We ran r2SCAN on oxygen-site nitrogen in cubic Y₂O₃ (charge state -1) (remark: such values missed their lab check, which had only other elements) and found that its initial-state Y 3d binding-energy shift from the perfect crystal (mean over 3 atoms 2.2 Å from the defect's centre) is -0.68 eV and its initial-state Y 3d binding-energy shift from the perfect crystal (one atom 2.3 Å from the defect's centre) is -0.59 eV.